Relaxed structures from a DFT study of these cases:
- solid Pd(C11H11N2)(hfac) (C11H11N2 has SMILES Cc1cc(C)c(-c2ccccn2)[n-]1); molecular crystal, an ordered model of a disordered crystal
- gaseous Pd(C11H11N2)(hfac) (C11H11N2 has SMILES Cc1cc(C)c(-c2ccccn2)[n-]1); an ordered model of a disordered crystal

They can include metastable forms, forms that only their symmetry keeps from distorting, and reference structures, such as a clean host or a free molecule. Many lattices were held, and may come from another functional.

The crystal (PdC16H12N2O2F6), relaxed in rev-vdW-DF2 with the lattice free:
{"group": "P2_1/c", "cell": {"a": 10.874, "b": 21.394, "c": 7.143, "beta": 102.35}, "sites": [["C", "4e", 0.004, 0.7075, 0.19], ["C", "4e", 0.0355, 0.6002, 0.7451], ["C", "4e", 0.0998, 0.0943, 0.873], ["C", "4e", 0.0998, 0.5448, 0.8073], ["C", "4e", 0.1308, 0.6881, 0.3], ["C", "4e", 0.1776, 0.6266, 0.3334], ["C", "4e", 0.2262, 0.5436, 0.9025], ["C", "4e", 0.2892, 0.0205, 0.4479], ["C", "4e", 0.3015, 0.6292, 0.4424], ["C", "4e", 0.3271, 0.6934, 0.4744], ["C", "4e", 0.3549, 0.245, 0.7469], ["C", "4e", 0.3733, 0.1902, 0.268], ["C", "4e", 0.3889, 0.5756, 0.5052], ["C", "4e", 0.4338, 0.7283, 0.5677], ["C", "4e", 0.4503, 0.2044, 0.829], ["C", "4e", 0.4887, 0.1687, 0.3686], ["F", "4e", 0.1016, 0.1017, 0.0639], ["F", "4e", 0.1523, 0.0375, 0.853], ["F", "4e", 0.1764, 0.1387, 0.8243], ["F", "4e", 0.2052, 0.0664, 0.4646], ["F", "4e", 0.3469, 0.0378, 0.3033], ["F", "4e", 0.3785, 0.0196, 0.6124], ["H", "4e", 0.0118, 0.7429, 0.0813], ["H", "4e", 0.0466, 0.1666, 0.3818], ["H", "4e", 0.0502, 0.5006, 0.7764], ["H", "4e", 0.0538, 0.2283, 0.2165], ["H", "4e", 0.1252, 0.5844, 0.2805], ["H", "4e", 0.2658, 0.2266, 0.6652], ["H", "4e", 0.3001, 0.157, 0.2062], ["H", "4e", 0.3421, 0.5309, 0.4595], ["H", "4e", 0.4217, 0.5739, 0.6623], ["H", "4e", 0.4376, 0.154, 0.8144], ["H", "4e", 0.4737, 0.5782, 0.4435], ["H", "4e", 0.4901, 0.619, 0.1119], ["N", "4e", 0.2222, 0.7282, 0.3864], ["N", "4e", 0.4181, 0.708, 0.0525], ["O", "4e", 0.073, 0.6566, 0.7667], ["O", "4e", 0.3009, 0.5893, 0.9514], ["Pd", "4e", 0.2487, 0.68, 0.9092]]}

A free molecule (16 C, 6 F, 12 H, 2 N, 2 O and 1 Pd atoms), relaxed in rev-vdW-DF2:
39
pbc="F F F"
H -2.735 2.575 4.089
H -4.024 0.671 3.037
H -0.46 3.111 3.246
H 3.834 2.702 0.299
H -1.152 -3.838 -2.98
H -2.943 -0.608 1.172
H 2.964 4.228 2.275
H 1.91 3.358 3.408
H 1.207 4.485 2.228
H 3.22 -0.634 -1.193
H 4.068 0.889 -1.573
H 2.522 0.487 -2.366
F -3.303 -4.412 -2.249
F -3.422 -3.969 -0.101
F -4.29 -2.575 -1.56
F 0.839 -3.883 -4.209
F 1.59 -1.824 -4.343
F 2.459 -3.218 -2.884
O -1.87 -1.702 -0.513
O 0.738 -1.369 -1.747
C -2.301 1.993 3.274
C -3.025 0.937 2.696
C -1.035 2.296 2.81
C 2.858 2.238 0.436
C -0.943 -3.007 -2.312
C -2.438 0.223 1.665
C -0.468 1.545 1.755
C 0.807 1.725 1.168
C 1.885 2.613 1.373
C 2.375 1.148 -0.317
C -1.916 -2.638 -1.379
C 0.288 -2.353 -2.42
N -1.206 0.515 1.21
N 1.131 0.846 0.135
C 1.992 3.723 2.37
C 3.08 0.434 -1.419
C -3.242 -3.412 -1.33
C 1.297 -2.831 -3.477
Pd -0.291 -0.468 -0.274

A free molecule (16 C, 6 F, 12 H, 2 N, 2 O and 1 Pd atoms), relaxed in rev-vdW-DF2:
39
pbc="F F F"
H -2.776 2.57 4.065
H -4.065 0.685 2.979
H -0.482 3.091 3.263
H 3.859 2.655 0.391
H -1.138 -3.807 -3.024
H -2.966 -0.59 1.121
H 2.97 4.176 2.363
H 1.887 3.307 3.471
H 1.217 4.452 2.289
H 4.109 0.85 -1.487
H 2.573 0.481 -2.317
H 3.229 -0.662 -1.141
F -4.279 -2.538 -1.728
F -3.277 -4.411 -2.285
F -3.496 -3.871 -0.168
F 1.61 -1.795 -4.359
F 2.477 -3.188 -2.898
F 0.864 -3.857 -4.228
O -1.879 -1.678 -0.558
O 0.749 -1.355 -1.755
C -2.334 1.99 3.253
C -3.058 0.945 2.656
C -1.058 2.285 2.812
C 2.876 2.201 0.507
C -0.934 -2.98 -2.35
C -2.462 0.233 1.629
C -0.481 1.536 1.761
C 0.805 1.708 1.196
C 1.89 2.58 1.429
C 2.393 1.124 -0.264
C -1.917 -2.609 -1.429
C 0.301 -2.331 -2.441
N -1.22 0.516 1.195
N 1.138 0.833 0.162
C 1.991 3.68 2.437
C 3.111 0.41 -1.359
C -3.251 -3.372 -1.409
C 1.317 -2.805 -3.495
Pd -0.292 -0.46 -0.284
